Within ωB97X-D3(BJ), gaseous In(SiH3)⁻ (doublet, anion of: (silyl)indium) is found to have an interatomic distance d(In-Si) of 2.699 Å.
gaseous In(SiMe3)Cl2⁻ (doublet, anion of: dichloro(trimethylsilyl)indium) was studied in ωB97X-D3(BJ), where its interatomic distance d(In-Si) equals 2.584 Å, its indium–chlorine distance (centre to ligand) equals 2.475 Å, its Cl-In-Cl bond angle equals 105 °, its smallest Cl–In–Si bond angle equals 101 ° and its ∠(Cl–In–Si)_max equals 103 °.